Computed values

According to PBEsol on r²SCAN+rVV10 geometries, a freestanding (110)-oriented tetragonal ZrO2 (P42/nmc) thin film with a thickness of 6 cation layers (indices in the a, b, c = 3.6, 3.6, 5.2 Å setting, adsorbate-free) (remark: not checked against measurements; it may have no barrier to the lower form; only metastable) has a γ_surf (mean of both faces) of 1.8 J/m², an energy with respect to the bulk monoclinic (P21/c) phase of 580.8 meV per cation and an abs. face-to-face vacuum-level offset of 0.01 eV. At the one-shot HSE06 on r²SCAN+rVV10 orbitals and geometries level, a freestanding (001)-oriented HfO2 thin film 6 cation layers thick, cut from the ferroelectric orthorhombic Pca2_1 phase (c as the polar axis, uptake of 3 H2O per surface plus transfer of 1 H⁺ from the positive to the negative surface, cell area 26 Å²) (remark: not checked against measurements) shows a γ_surf (mean of both faces, relative to the crystal and free H2O at 0 K) of -0.4 J/m², an energy above the monoclinic bulk (space group P21/c), with H2O referenced to the free molecule at 0 K of -28.8 meV per cation and a polymorph energy of the bulk from which the slab was cut, measured from the monoclinic (P21/c) bulk of 71.9 meV per cation.